- Ac2NHTe (I-4m2): r2SCAN theoretical Eg^dir 1.34 eV, theoretical fundamental gap including spin–orbit effects 0.90 eV
- Bi2(SO4)3 (C2/c): HSE06 theoretical Eg^dir 5.84 eV, theoretical fundamental gap including spin–orbit effects 4.61 eV, theoretical minimum vertical band gap in the presence of SOC 4.72 eV
- Tl2TiSb2Se6 (C2/m): HSE06 theoretical Eg^dir 1.05 eV, theoretical fundamental gap including spin–orbit effects 0.97 eV, theoretical minimum vertical band gap in the presence of SOC 1.01 eV
- Li4B9S9 (P-1): HSE06 theoretical Eg^dir 3.68 eV, theoretical fundamental gap including spin–orbit effects 3.66 eV
- ordered Sn0.5Ge0.25Si0.25 (I-42d): GW (G0W0@r2SCAN) theoretical Eg^dir 0.50 eV, quasiparticle renormalization factor Z at the VBM 0.75, quasiparticle renormalization factor Z at the CBM 0.75, theoretical fundamental gap including spin–orbit effects 0.39 eV, theoretical minimum vertical band gap in the presence of SOC 0.39 eV
- YAgZrS4 (Imma): HSE06 theoretical Eg^dir 1.45 eV, theoretical fundamental gap including spin–orbit effects 1.45 eV
- Rb3La2PmSe6 (C2/m): HSE06 (remark: 4f levels left out) theoretical Eg^dir 3.17 eV
- Rb2NaHgF6 (I4/mmm): HSE06 theoretical Eg^dir 1.40 eV, theoretical fundamental gap including spin–orbit effects 1.35 eV
- CsScH2As2O8 (P-1): HSE06 theoretical Eg^dir 6.13 eV, theoretical fundamental gap including spin–orbit effects 6.10 eV
- K3PmSm2O6 (C2/m): HSE06 (remark: 4f levels left out) theoretical Eg^dir 5.36 eV
- RbAuTe (Pmma): HSE06 theoretical Eg^dir 1.52 eV, theoretical fundamental gap including spin–orbit effects 1.40 eV, theoretical minimum vertical band gap in the presence of SOC 1.40 eV
- Sr2CaNbO6 (C2/m): HSE06 theoretical Eg^dir 0.11 eV
- LiBi(CO3)2 (R-3): HSE06 theoretical Eg^dir 5.35 eV, theoretical fundamental gap including spin–orbit effects 4.29 eV, theoretical minimum vertical band gap in the presence of SOC 4.41 eV
- Tl2ZrF6 (P42/mnm): HSE06 theoretical Eg^dir 6.08 eV, theoretical fundamental gap including spin–orbit effects 5.60 eV, theoretical minimum vertical band gap in the presence of SOC 5.84 eV
- InCr(BF4)F2 (P1): HSE06 theoretical Eg^dir 3.81 eV
- ilmenite LiNbO3: GW (G0W0@r2SCAN) theoretical Eg^dir 6.03 eV, quasiparticle renormalization factor Z at the VBM 0.76, quasiparticle renormalization factor Z at the CBM 0.79, theoretical fundamental gap including spin–orbit effects 6.03 eV, theoretical minimum vertical band gap in the presence of SOC 6.03 eV [experiment: LiNbO3 (R3c): smallest direct gap = 3.8 eV (single crystal, optical absorption), band gap = 4.0 eV (approximate value)]
- CaLaMnRuO6 (Pc): r2SCAN+U theoretical Eg^dir 0.25 eV
- C21H13CdNO4 (P-1): HSE06 theoretical Eg^dir 3.59 eV, theoretical fundamental gap including spin–orbit effects 3.54 eV
- Fe9(PO4)8 (P-1): HSE06 theoretical Eg^dir 1.63 eV
- Cs2YCuBr6 (Fm-3m): r2SCAN+rVV10 theoretical Eg^dir 2.90 eV
- Tl2HfI6 (R-3): HSE06 theoretical Eg^dir 2.97 eV, theoretical fundamental gap including spin–orbit effects 2.68 eV, theoretical minimum vertical band gap in the presence of SOC 2.77 eV
- RaV2(P2O7)2 (P-1): HSE06 theoretical Eg^dir 3.26 eV, theoretical fundamental gap including spin–orbit effects 3.22 eV
- Rb3NaPbO4 (P21/c): HSE06 theoretical Eg^dir 3.15 eV, theoretical fundamental gap including spin–orbit effects 3.15 eV, theoretical minimum vertical band gap in the presence of SOC 3.15 eV
- Hg2F5 (P-1): HSE06 theoretical Eg^dir 1.65 eV, theoretical fundamental gap including spin–orbit effects 1.60 eV